Calculations on the recoil ejection of O from the surface of pristine amorphous Al2O3 surface (PKA: O with 3 O–Al bonds to the surface, depth from topmost atom: 0.71 Å, direction: outward normal, cell: 1.11 nm², temperature: 0 K) with r2SCAN meta-GGA (remark: a learned potential made the glass) yield an average O-Al bond length to the surface before the kick of 1.83 Å, a net atomic charge from Bader analysis of the O atom about to be kicked of -1.64 e and a mean Bader charge on the bonded Al neighbors before the kick of 2.48 e.